DFT results

| Formula | Symmetry | Theory | Resistivity from phonons at 300 K (in the basal plane) [μΩ cm] | Resistivity from phonons at 300 K (along c) [μΩ cm] | Electron-phonon coupling constant λ | Electrons' mean free path at 300 K [nm] |
|---|---|---|---|---|---|---|
| yttrium tantalum germanide (YTaGe) | P4/nmm | DFT-r2SCAN | 57.38 | 112.9 | 0.570 | 3.069 |
| HfTaCSb | P6<sub>3</sub>mc | DFT-r2SCAN | 15.58 | 22.35 | 0.183 | 18.06 |